amorphous InGaZnO4 (a-InGaZnO4), O atom (bonded to 1 In, 2 Ga and 1 Zn; 3.55 Å from the defect) at interstitial H (charge -1; as a hydroxyl; nearest metals Zn at 2.3 Å, Ga at 2.3 Å, In at 2.6 Å, Ga at 2.7 Å and Ga at 3.2 Å) by r2SCAN (remark: not checked against measurements; a learned potential made the glass; it may ionize in a larger cell; metals trap two of the electrons, and in HSE06 such forms are almost never as stable as charge +1; includes a lasting rearrangement of the glass; without the cell's charged background, about 0.2 eV higher per unit of positive charge; with the core hole its sign may differ) -> initial-state ΔBE(O 1s) vs. the O mean in the defect-free film -0.35 eV, ΔEB(O 1s, initial state) with respect to the same site in the defect-free cell -0.10 eV
amorphous In-Ga-Zn oxide (In:Ga:Zn = 10:1:1), O atom (bonded to 3 In and 1 Ga; to 2 In and 1 Ga without the defect; 3.50 Å from the defect) at an O vacancy holding two H (charge 0; as two H on metals; the missing O was bonded to 2 In, 1 Ga and 1 Zn; nearest metals Ga at 2.2 Å, Zn at 2.2 Å, In at 2.2 Å, In at 2.3 Å and In at 3.6 Å) by r2SCAN (remark: not checked against measurements; a learned potential made the glass; with the core hole its sign may differ) -> initial-state ΔBE(O 1s) vs. the O mean in the defect-free film -0.11 eV, ΔEB(O 1s, initial state) with respect to the same site in the defect-free cell 0.21 eV